tetragonal MgGeAs2 [I-42d] by G0W0@r²SCAN (with r²SCAN's spin-orbit coupling added) → computed offset of the smallest direct gap above the band gap in G0W0 with SOC 0.00 eV
half-Heusler PtTiGe by G0W0@r²SCAN (with r²SCAN's spin-orbit coupling added) → computed offset of the smallest direct gap above the band gap in G0W0 with SOC 0.94 eV